With PET-MAD-S 1.6 (machine-learned potential), we obtain for Ta11Mo in Immm an incompressibility of 143 GPa.

With B3PW91, we obtain for PbMg2Se2Te in Immm, orthorhombic (+2.25% strain along the [001] axis, no transverse cell relaxation) a calculated minimum direct band gap of 2.080 eV.

With AM05, we obtain for scandium nickel silicide (ScNi3Si2) in P6/mmm, hexagonal (in the YNi3Si2 lattice) a calculated bandgap of 0.00 eV.

With r2SCAN, we obtain for the Ni-Al-Sn compound Ni6Al5Sn in Cmmm, orthorhombic a volume per atom of 12.3 Å^3/atom.

Calculations on zirconium aluminum indium nitride (Zr12Al5InN6) in P-62m, hexagonal with PBEsol yield a volume per atom of 16.3 Å^3/atom.

With r2SCAN, we obtain for titanium cobalt germanide (TiCo6Ge6) in P6/mmm, hexagonal (-2% strain applied along the [11-20] axis) a calculated bandgap of 0.00 eV.

With PBEsol, we obtain for the Co-Pt compound Co3Pt in I4/mmm, tetragonal (-4.5% strain along the [001] axis, no transverse cell relaxation) a magnetic moment of 1.34 μ_B/atom.

Calculations on Au2Co2TeO6 in C2/m, monoclinic (ε_biax = +4.5% in the (010) plane) with r2SCAN yield a volume per atom of 14.7 Å^3/atom.

Calculations on B2 MgLa in Pm-3m, cubic with HSE06 yield an incompressibility of 34 GPa.

With LDA, we obtain for Ta3VC4 in Pm-3m (+0.8% uniaxial strain along [001]) a calculated bandgap of 0.00 eV.

Calculations on PdPbI6 in R-3m (+1.5% biaxial strain in the (0001) plane, other dimensions held) with PBEsol (remark: doubtful: the average over energy may be far from the value at the Fermi level itself, and can even change the other way) yield a DOS within ~0.2 eV of E_F of 0.476 states/eV per atom.

With HSE06, we obtain for hafnium aluminum nitride (Hf7AlN2) in Fm-3m, cubic a calculated bandgap of 0.00 eV.

Calculations on the Al-Ti compound AlTi in C2/m, monoclinic with PBEsol yield a volume per atom of 17.6 Å^3/atom.

Calculations on silver thallium zirconium sulfide (Ag3TlZrS4) in P-43m, cubic with PET-OMAD-S (machine-learned potential) yield an elastic stiffness constant C11 of 62.60 GPa, an elastic stiffness constant C12 of 28.91 GPa and an elastic stiffness constant C44 of -0.41 GPa.

Calculations on C2H6Zn in P2_1/c, monoclinic (under 8 GPa pressure) with HSE06+D3 yield a longest Zn bond length in the first coordination shell of 1.922 Å and a ΔV/V of -30.66 %.

Calculations on Nb2Ru in I4/mmm with PBEsol yield a formation enthalpy of -0.17 eV per atom.